- HgTi(AsO4)2 (C2/m), (10-1) surface: DFT-r2SCAN ionization energy 8.14 eV
- MoOF3 (P21/c), (100) surface: DFT-r2SCAN ionization energy 6.85 eV
- NbZrO4F (P2221, No. 17), temperature: 300, carriers: electrons, doping: 19: DFT-r2SCAN AMSET electron mobility along the second-best axis at 300 K 9 cm²/(V s), POP share of the total electron scattering rate at 300 K (pure crystal) 94 %, 1/τ_POP (electrons, pure crystal, 300 K) 96.6 per ps, electron drift mobility μ computed using AMSET at a carrier density of 10¹⁹ cm⁻³ and 300 K 10 cm²/(V s), n-type electrical conductivity from AMSET at a carrier density of 10¹⁹ cm⁻³ and T = 300 K 16 S/cm, AMSET-calculated best-axis power factor (PF) at 300 K, maximized over electron concentration 20.5 μW/(cm K²)
- Y6Ca2BaO12 (P-6, No. 174): PBE0 ε_∞ 3.71, min. optical phonon freq. (Γ point) 41 cm^-1, maximum phonon frequency ω_max at Γ (with NAC) 637 cm^-1
- In3MgSc4 (I4/mmm, No. 139), (211) surface: r2SCAN+rVV10 surface energy γ 1.44 J/m²
- C54 titanium disilicide: r2SCAN, harmonic ω_max (r2SCAN) 442 cm^-1, r2SCAN frequency of the softest cell-doubling mode (imaginary shown as negative) 125 cm^-1, upper bound of the lowest-frequency phonon gap divided by its lower bound (r²SCAN calculation, 1 without a gap) 1.00
- CoSc2GeSi (C2/m, No. 12), gap: HSE06, wavelength: 365, period: 100, width: 30, height: 150: Meep, on PBEsol WGP extinction ratio at 365 nm 26.0 dB, 365 nm transmittance as a wire-grid polarizer 65 %
- RuTiBiO6 (P312, No. 149): DFT-r2SCAN E_form -1.92 eV per atom
- Ti3Zr3N (Fd-3m, No. 227): DFT-r2SCAN average volume per atom 17.6 Å³/atom
- InTeS (P21/c, No. 14): r2SCAN+rVV10 with independent particles and HSE06's gap, where absorption reaches 1 per μm (remark: by direct transitions alone, 0.61 eV above the indirect gap) optical absorption edge taken at α = 1 μm⁻¹ 1.09 eV
- Sb2O3 (P212121): r2SCAN with independent particles and HSE06's gap, at long wavelengths IPA birefringence Δn(0) in the static limit 0.036, n(0) (IPA) 2.27; vs experiment: Sb2O3 (valentinite): refractive index = 2.35 (at 589 nm, orthorhombic); Sb2O3 (valentinite, Pccn): size of the birefringence = 0.17 (single crystal)
- Mg2NbN3 (C2/m): DFT-r2SCAN average volume per atom 10.4 Å³/atom
- Ag2Pd5Th (I4/mmm, No. 139), (114) surface: r2SCAN+rVV10 surface energy γ 1.56 J/m²
- MoBi2O6 (Aea2, No. 41): DFT-HSE06 theoretical band gap 3.52 eV; vs experiment: MoBi2O6 (aurivillius, Pca21): band gap = 2.7 eV
- ordered As2Te1.5S1.5 (Pmc21, No. 26): DFT-r2SCAN r2SCAN electronic dielectric constant 32.39
- Ga5Zr4 (I4/mmm, No. 139), (112) surface: DFT-r2SCAN surface energy γ 1.70 J/m²
- NaCl-type yttrium arsenide: DFT-r2SCAN G 57 GPa, tensile modulus 140 GPa
- PbZr2N (P63/mmc, No. 194), (10-11) surface: DFT-r2SCAN surface energy γ 1.27 J/m²
- ZnCdMg14O16 (P4/mmm, No. 123), temperature: 300, grain: 20: DFT-PBEsol lattice thermal conductivity κ_l parallel to c at T = 300 K from Boltzmann transport calculations with the PBEsol functional 14.63 W m⁻¹ K⁻¹
- AgMgGaTe3 (Cm), (010) surface: DFT-r2SCAN ionization energy 5.40 eV
- barium tellurite (P21/m, No. 11): r2SCAN+rVV10 G 26 GPa, tensile modulus 67 GPa
- Ba3In3N5 (C2/c): DFT-r2SCAN r2SCAN BTE mean free path Λ_50 at 50% thermal conductivity accumulation at 300 K 7.1 nm, four-phonon scattering fraction for heat-carrying modes at 300 K from the Boltzmann transport equation with r2SCAN 13.8 %
- CdMgSi2P4 (I-4, No. 82): r2SCANh theoretical band gap 2.19 eV
- NiV2O10S2 (P-1, No. 2), gap: own, wavelength: 564, thickness: 200: r2SCAN+U with independent particles and r2SCAN+U's gap, where absorption reaches 1 per μm (remark: by direct transitions alone, 0.10 eV above the indirect gap) optical absorption edge taken at α = 1 μm⁻¹ 1.92 eV